Simulation summary

MgAg<sub>2</sub>SiSe<sub>4</sub> [I-4], constrained to the MgAg<sub>2</sub>SiS<sub>4</sub> lattice
functional: HSE06
calculated minimum direct band gap: 2.694 eV

CuAlTe<sub>2</sub> [Pm]
functional: r²SCAN+D3(BJ)-ATM+SOC
reciprocal of the direction-averaged inverse hole effective mass: 0.366 m_0

SrSnTe<sub>2</sub> [R-3m]
functional: r2SCAN
reciprocal of the direction-averaged inverse hole effective mass: 0.333 m_0

CaCdF<sub>2</sub>Cl<sub>2</sub> [P2/m]
functional: OFR2
calculated electronic band gap: 3.85 eV

ZrAgCd<sub>2</sub> [P4/mmm]
functional: WC
DOS near E<sub>F</sub> (about ±0.2 eV): 1.014 states/eV per atom
average band velocity magnitude at E<sub>F</sub>: 3.599 10⁵ m/s

gamma-TiAl
functional: mBEEF
DOS near E<sub>F</sub> (about ±0.2 eV): 0.748 states/eV per atom
average band velocity magnitude at E<sub>F</sub>: 4.222 10⁵ m/s

Ti3Cu4Ge2 [P-62m]
functional: PBEsol
remark: doubtful
phonon-induced electrical resistivity parallel to the basal plane at 300 K: 95.73 μΩ-cm
300 K lattice-scattering resistivity along c: 90.09 μΩ-cm
λ<sub>ep</sub>: 0.317
electron mean free path (EMFP) at 300 K: 3.681 nm

CaPb2Br2Cl4 [Cm]
functional: r²SCAN+rVV10
remark: doubtful
reciprocal of the direction-averaged inverse hole effective mass: 1.650 m_0

InGa6As5Sb2 [Imm2], +1% biaxial strain in the (001) plane
functional: PET-OMAD-S (machine-learned potential)
wavenumber of the lowest-lying optical phonon at the Brillouin zone centre (negative if imaginary): 34.98 cm-1

YInN<sub>2</sub> [I4<sub>1</sub>/amd]
functional: r2SCAN
elastic-constant Debye temperature T<sub>D</sub>: 527.2 K

ScKTe<sub>2</sub> [P-3m1]
functional: B1WC
calculated electronic band gap: 1.73 eV

MgZn4Se2Te3 [R3m]
functional: PBEsol+D3(BJ)
reciprocal of the direction-averaged inverse hole effective mass: 0.231 m_0

phi-AgIn<sub>2</sub> [I4/mcm], -3% (110) biaxial strain
functional: PBEsol
DOS near E<sub>F</sub> (about ±0.2 eV): 0.378 states/eV per atom
average in-plane normal stress (+ tensile, − compressive): -2.197 GPa

Al<sub>2</sub>AuZn<sub>3</sub> [R-3m]
functional: PBEsol
(ρλ)_c: 6.723 10⁻¹⁶ Ω m²

Cu<sub>2</sub>GaBS<sub>4</sub> [I-4]
functional: LC-ωPBE
remark: without LO-TO splitting
maximum zone-center phonon frequency (no LO-TO splitting): 703 cm-1

NiAs-type PtSn [P63/mmc]
functional: PBEsol
DOS near E<sub>F</sub> (about ±0.2 eV): 0.363 states/eV per atom
average band velocity magnitude at E<sub>F</sub>: 10.31 10⁵ m/s

FeIr<sub>3</sub> [P4/mmm], +1.2% (110) biaxial strain
functional: LDA
net magnetic moment μ: 0.00 μ_B/atom

FrCs<sub>3</sub>I<sub>4</sub> [Cmmm]
functional: N12
B<sub>0</sub>: 8 GPa

orthorhombic LaGaO<sub>3</sub>, +0.75% (001) biaxial strain
functional: PBEsol
elastic strain energy: 1.046 meV per atom
average in-plane normal stress (+ tensile, − compressive): 1.864 GPa

rock-salt BaTe, +3% (110) biaxial strain
functional: LAK
calculated electronic band gap: 2.04 eV

TaVGa [Imma], (100) plane strained biaxially by +1%, remaining dimensions unchanged
functional: HSE06
calculated electronic band gap: 0.00 eV

GaAl2P3 [I-4m2], +2% biaxial strain in the (001) plane, other dimensions held
functional: HSE06
calculated minimum direct band gap: 2.469 eV

BaAg<sub>2</sub>P<sub>2</sub> [I4/mmm], constrained to the BaCu<sub>2</sub>P<sub>2</sub> lattice
functional: PBEsol
(ρλ)_c: 12.34 10⁻¹⁶ Ω m²

V<sub>6</sub>Mo<sub>3</sub>MnCr<sub>2</sub> [Cmmm]
functional: r2SCAN
volume per atom: 13.2 A^3/atom